[r2SCAN meta-GGA] Ba2CuZn3Sn4 (space group C222), Al substituting for Sn (site 1 of 3), 1 in 12 (remark: doubtful): substitution energy E_sub = 0.32 eV